DFT results

We ran DFT (r2SCAN) on BeMnF6 (Imm2) and found that its first-step weight loss due to F2 release is 10.7 %.